monoclinic ZrO₂, C_O, charge -1, spin 1/2, on the O site with 4 Zr at a mean 2.21 Å, about C1 symmetry, nucleus: Zr with 6 O at 2.05 to 2.31 Å and 1 C at 2.28 Å, 2.28 Å from the atom with the most spin / HSE (remark: this charge is never the stable one; the isotropic part is numerically unsure by about 3 MHz; the isotropic part lacks core polarization) / zirconium-91 principal hyperfine coupling (smallest in magnitude): -66.4 MHz / intermediate-magnitude principal value of the ⁹¹Zr hyperfine tensor: -69.3 MHz / ⁹¹Zr principal hyperfine coupling constant of largest magnitude: -124 MHz
α-quartz SiO2(0001) with 9.7 geminal silanols per nm², etch step (*O)2Si(OH)2 + H2O(g) + H2O(g) → (*O)Si(OH)3 + *OH + H2O(g) (H2O breaking the Si-O back bond, with a second H2O as the proton's relay), 1.44 nm² cell / HSE06-D3(BJ)//r2SCAN+rVV10 with a ωB97M-V cluster correction (remark: not checked against measurements; a better way to the gas may need less) / desorption energy E_des of the volatile product: 0.59 eV
intermediate in the gas-phase ligand-exchange reaction Pt(CH₂CHCH₂)₂ + AlCl₃ → Pt(CH₂CHCH₂)Cl + Al(CH₂CHCH₂)Cl₂, singlet, with both the old and the new bonds / ωB97X-D3(BJ) / Al–C distance (bond formed in the reaction): 1.98 angstrom / Mayer bond order of the Al–C bond formed in the reaction: 0.96
hydrogen transfer from adsorbed hfac to the Rh(111) surface to form CF₃C(O)CC(CF₃)O* + H*, hfac: hexafluoroacetylacetonate / harmonic transition-state theory on r2SCAN+rVV10//rev-vdW-DF2 (remark: the same calculation in rev-vdW-DF2 missed its lab check on barriers; the slab's lower magnetic state isn't used) / decadic logarithm of the forward rate coefficient in s⁻¹ at 200 °C: 5.3 / decadic logarithm of the forward rate coefficient in s⁻¹ at 300 °C: 6.8 / decadic logarithm of the forward rate coefficient in s⁻¹ at 400 °C: 7.8 / log10(k_rev/s⁻¹) at 300 °C, per site at unit coverages: 7.5
Cu (space group Fm-3m), randomly placed P atoms on Cu sites, 2.9 per 100 lattice sites / GGA-PBEsol / typical nearest-neighbour P–P separation: 3.97 angstrom / typical nearest-neighbor distance from P to Cu: 2.46 angstrom / typical nearest-neighbour Cu–Cu separation: 2.51 angstrom
clean Ru(0001) surface, reaction Hacac → C5H7O2* + H* (by C-H scission; Hacac = acetylacetone (enol)), 1.01 nm² cell / optB88-vdW//r2SCAN+rVV10 (remark: not checked against measurements) / ΔEr for forming the adsorbed products from the non-interacting reactants, with the surface annealed: -2.28 eV
Al in place of Zr paired with a vacancy of O at the 180° domain wall on (100) in polar orthorhombic (Pca21) ZrO2, with the tetragonal pattern reversed and the polar layers in register, charge +1, defect at (0, 0, 0) and (0.25, -0.25, -0.25) of the non-polar parent's cell, 3-fold O site, one defect per 51 Å² of wall, wall moving with oxygen crossing the cation plane / LDA on r2SCAN+rVV10 geometries (remark: not checked against measurements) / domain-wall motion barrier without the defect, for the same wall area: 0.103 eV
NiSi (space group #62), Fᵢ, under 1 bar each of HF and H2, if no compound forms / PBEsol on rescaled r2SCAN geometries (remark: not checked against measurements) / base-10 logarithm of the solid solubility of fluorine at 100 °C in atoms per matrix atom: -53.2 / base-10 logarithm of the solid solubility of fluorine at 400 °C in atoms per matrix atom: -31.5 / base-10 logarithm of the solid solubility of fluorine at 800 °C in atoms per matrix atom: -21.3
[As(H₃SiO₄)(OH)₂] dissolved in water, trigonal pyramidal, singlet, ligand bound by 1 O, protonated at O ×3; ligand, in any protonation state: silicate / ωB97M-V/SMD//B3LYP-D4 with no outer waters / Wiberg bond order of the As–O bond to the ligand: 0.76 / WBI_min(As–OH): 0.77 / maximum arsenic–hydroxide bond order (Wiberg): 0.80
substrate-free ultrathin film of anatase-type TiO₂ (parent space group I41/amd, (001) orientation, 6 cation layers), at +2% biaxial strain, bare / one-shot HSE06 on r2SCAN+rVV10 orbitals and geometries (remark: not checked against measurements; one-shot gaps come out too wide in this compound; the k-mesh can miss a band edge) / electron affinity from the bulk CBM, averaged over both surfaces: 3.90 eV
monoclinic P21/c HfO₂ doped with 12.5% Ti on the cation sites, clamped to the polar phase's (001) plane at -2% biaxial strain, in its own lowest orientation, one quasi-random Hf28Ti4O64 cell / DFT-LDA (remark: not checked against measurements) / minimum pseudocubic lattice parameter: 4.838 angstrom / intermediate pseudo-cubic cell parameter: 5.053 angstrom / longest cell edge in the pseudocubic setting: 5.258 angstrom
a-In–Ga–Zn–O with cation ratio In:Ga:Zn = 1:3:2, O atom (bonded to 1 In, 1 Ga and 2 Zn; 2.67 Å from the defect) at an O vacancy (charge 0; the missing O was bonded to 1 Ga and 3 Zn; nearest metals Zn at 1.4 Å, Ga at 1.6 Å, Zn at 2.0 Å, Zn at 2.0 Å and Ga at 3.1 Å) / r²SCAN (remark: not checked against measurements; a learned potential made the glass; with the core hole its sign may differ) / initial-state O 1s binding energy relative to the average for oxygen in the defect-free film: 0.01 eV / initial-state contribution to the O 1s binding energy shift, referenced to the same atom with no defect present: 0.15 eV
amorphous In-Ga-Zn oxide (In:Ga:Zn = 5:1:3), O atom (of a hydroxyl; neighbours Ga at 1.90 Å (which has 4 O), Zn at 1.99 Å (4 O); H at 0.966 Å; 0.97 Å from the defect) at interstitial H (charge +1; as a hydroxyl; nearest metals Ga at 2.4 Å, Zn at 2.5 Å, Zn at 2.6 Å, Zn at 3.1 Å and Ga at 3.2 Å) / HSE06 on r2SCAN geometries (remark: such values missed their lab check; a learned potential made the glass; includes a lasting rearrangement of the glass; the sign means little, as η is near 1) / C_Q (e²qQ/h) of ¹⁷O: 7.22 MHz / quadrupolar asymmetry parameter ηQ: 0.96
AlN (wurtzite), Zr content 18.8% of cation sites, compensating cation vacancies 6.25% of cation sites, stress-free, one quasi-random Al36Zr9N48 cell, uniform polarization reversal through the layered hexagonal structure / DFT-LDA (remark: the same calculation in r2SCAN+rVV10 missed its lab check; real films switch at far lower fields) / ideal coercive field from the steepest point of the switching energy profile, forward: 13.3 MV/cm / theoretical intrinsic coercivity from the steepest slope of the polarization-reversal path, backward: 12.5 MV/cm
rutile TiO₂ codoped with 2 Ga_Ti and 1 W_Ti per 8 f.u., lowest arrangement found, stress-free, space group C2, the ideal rutile cell's axes a ≤ b / GGA-PBEsol (remark: the same calculation in r2SCAN+rVV10 missed its lab check; functionals disagree on whether it's polar; the cell is polar, so this may be a frozen ferroelectric's response; undoped rutile TiO2 comes out much too soft) / frequency of the a-polarised soft phonon: 60 cm⁻¹ / soft phonon frequency for polarization along b: 60 cm⁻¹ / soft-mode frequency along the c axis: 120 cm⁻¹ / soft-mode dielectric strength normalised to the sum over all polar phonons (E ∥ a): 0.57 / proportion of the ionic dielectric response along b arising from the soft phonon: 0.57 / relative contribution of the soft mode to the lattice dielectric constant along c: 0.33
phosphosilicate glass (P/Si molar ratio 0.125, simulated as Si₃₂P₄O₇₄), reaction Si-O + NH3 → Si-NH2 + H-O of one molecule with one Si-O bond, at one 1.6 Å bond picked as typical, with the attacked Si bonded to 4 O, and the leaving O to 2 Si at an angle of 161° to the bond / PBE0-D3(BJ) on r2SCAN+rVV10 geometries (remark: not checked against measurements; the glass is a bond-switching model) / reactant complex energy with respect to the isolated molecule and the empty glass: -0.39 eV